First-principles data

With PBEsol+D3, we obtain for cubic AlB3P4 [P-43m] a highest zone-center phonon frequency of the computed cell of 717.5 cm⁻¹ and a ΔH_mix relative to BP (F-43m) and AlP (F-43m) of 247.0 meV/atom.
With MACE-MPA-0 (machine-learned potential), we obtain for tetragonal Ti4LaPb2NaO12 [P-42m] a highest zone-center phonon frequency of the computed cell of 790.7 cm⁻¹.
Calculations on half-Heusler TiCoAs [F-43m] with PBE yield a highest zone-center phonon frequency of the computed cell of 304.6 cm⁻¹.
Calculations on B1 LiCl with PET-OMat-S (machine-learned potential) yield a highest zone-center phonon frequency of the computed cell of 214.3 cm⁻¹.
With r2SCAN, we obtain for 3C-SiC a highest zone-center phonon frequency of the computed cell of 834.0 cm⁻¹ and an enthalpy of mixing ΔH_mix with respect to pure Fd-3m carbon and Fd-3m silicon of -355.8 meV/atom.
Calculations on Y4Sb2S3 [P-6m2] with r2SCAN yield a highest zone-center phonon frequency of the computed cell of 346.2 cm⁻¹.
With r2SCAN, we obtain for tetragonal Sn3ZrO8 [I-42m] a highest zone-center phonon frequency of the computed cell of 737.2 cm⁻¹.
With PBE, we obtain for tetragonal PbSnSe2 [P4/mmm] a highest zone-center phonon frequency of the computed cell of 89.78 cm⁻¹.